First-principles data

1. CaAgCu2Cl6 (P-1): r²SCAN+U magnetic moment 0.00 μB per atom
2. orthorhombic NpLiNaO4 (No. 74): r²SCAN+U magnetic moment 0.00 μB per atom
3. orthorhombic Sc8Ni2BaO15 (No. 36): r²SCAN+U magnetic moment 0.00 μB per atom
4. tetragonal Ga4Mn2Sc (No. 139): r2SCAN magnetic moment 0.00 μB per atom
5. orthorhombic Al2La3Si3 (No. 63): r2SCAN magnetic moment 0.07 μB per atom
6. tetragonal MgCeSi2 (No. 141): r2SCAN magnetic moment 0.00 μB per atom
7. orthorhombic InCu3Ni4 (No. 51): r2SCAN magnetic moment 0.03 μB per atom
8. monoclinic PuPbNa2Se4 (No. 10): r²SCAN+rVV10 magnetic moment 0.00 μB per atom